First-principles data

## Cs2InCrI3Cl3 (space group Fmm2)
HSE results
magnetic moment: 0.30 μB/atom

## CrPt7 (space group P-1)
GGA-PBEsol results
magnetic moment: 0.19 μB/atom

## neodymium titanium germanide NdTiGe (space group P4/nmm)
HISS results
magnetic moment: 1.99 μB/atom

## Co-Ni compound CoNi3 (space group Imm2), (100) surface, slab thickness = 7.3 Å
GGA-PBEsol results
magnetic moment: 0.96 μB/atom

## Co-Au compound CoAu5, film, in (101) orientation,, approx. thickness: 11 Å, orientation: {331} (parent cubic basis), substitution: Zn for outermost Au
HSE results
magnetic moment: 0.37 μB/atom

## Mn-Ir-Co compound MnIr2Co (space group I-4m2), (100) surface, slab thickness = 7.3 Å
mBEEF results
magnetic moment: 1.39 μB/atom

## Pd-Ag-Zn compound Pd8AgZn2, film, in (010) orientation,, thickness: approx. 10 Å, indexing: ordered cell, substitution: Ni for outermost Pd
GGA-PBEsol results
magnetic moment: 0.11 μB/atom

## Mn-Cu-Ga compound MnCu2Ga (space group Fm-3m)
HSE results
magnetic moment: 1.02 μB/atom

## Ta-Co compound TaCo4 (space group I4/m)
r²SCAN results
magnetic moment: 1.09 μB/atom

## Pt-Ni compound PtNi3 (space group R-3m), (11-20) surface, slab thickness = 3.9 Å
PBEsol+SOC results
magnetic moment: 0.63 μB/atom

## Sc2MnRh3 (space group Cmmm)
optB88-vdW results
magnetic moment: 0.74 μB/atom

## Cs2MnBr6 (space group Fm-3m), (111) surface, 12.2 Å film
r²SCAN+rVV10 results
magnetic moment: 0.33 μB/atom

## Mn-Pd-Al compound MnPd4Al5 (space group P4/mmm), (110) surface, slab thickness = 4.3 Å
GGA-PBEsol results
magnetic moment: 0.34 μB/atom

## FeCuSb2Te2 (space group Pmc2_1)
HISS results
remark: not the ground state
magnetic moment: 0.50 μB/atom

## Ir-Co compound Ir2Co (space group C2/m), (100) surface, slab thickness = 9.3 Å
r²SCAN results
magnetic moment: 1.03 μB/atom

## Mn2Ag2AlS6, (010) film, about 10 Å thick (on the ordered crystal's own axes)
HSE results
magnetic moment: 0.64 μB/atom

## CoNiZnGe (space group F-43m), (110) surface, 8.1 Å film
BEEF-vdW results
magnetic moment: 0.01 μB/atom

## Fe-Rh-Zn-Sn compound FeRh4ZnSn2 (space group P4/mmm)
BEEF-vdW results
magnetic moment: 0.49 μB/atom

## FeSb2O6(100) (space group P4_2/mnm), slab thickness = 4.7 Å
N12 results
magnetic moment: 0.46 μB/atom

## magnesium manganese phosphide MgMnP (space group P4/nmm)
r²SCAN results
magnetic moment: 0.81 μB/atom

## Ni2PtF8, (001) film, about 8 Å thick (on the ordered crystal's own axes), with Br for the outermost F
HISS results
magnetic moment: 0.36 μB/atom

## calcium manganese iridium germanide CaMnIrGe2 (space group I-4m2), (100) surface, slab thickness = 8.0 Å
rVV10 results
magnetic moment: 0.61 μB/atom

## molybdenum aluminum sulfide Mo4AlS8 (space group I-4m2)
r²SCAN results
magnetic moment: 0.08 μB/atom

## hafnium chromium boride Hf2CrB6 (space group P6/mmm), (10-10) surface, slab thickness = 4.6 Å
HSE results
magnetic moment: 0.25 μB/atom

## lanthanum vanadite(100) (space group Pnma), slab thickness = 5.5 Å
GGA-PBEsol results
remark: not the ground state
magnetic moment: 0.40 μB/atom

## Fe3Pt2, (001) film, about 9 Å thick ({100} on the underlying cubic axes)
DFT-LDA results
magnetic moment: 1.90 μB/atom

## Nb-Fe compound Nb2Fe (space group I4/mmm), (100) surface, slab thickness = 4.7 Å
GGA-PBEsol results
magnetic moment: 0.51 μB/atom

## cadmium cobalt fluoride CdCo2F6 (space group P-31m), (10-10) surface, slab thickness = 17.9 Å
GGA-PBEsol results
magnetic moment: 0.67 μB/atom

## iron palladium platinum boride Fe4PdPtB4 (space group P4/m)
WC results
magnetic moment: 0.82 μB/atom

## W-Ir-Co compound WIr3Co2, film, in (110) orientation,, ~8 Å thick, indexed on the ordered crystal's axes
HSE results
magnetic moment: 0.81 μB/atom

## CsCuCoS2 (space group I-4m2), (100) surface, 3.8 Å film
r²SCAN results
remark: doubtful
magnetic moment: 0.35 μB/atom

## Li-Nd-Bi compound Li3NdBi2 (space group P-3m1), (10-10) surface, slab thickness = 4.0 Å
rMS-RPBEl results
magnetic moment: 0.53 μB/atom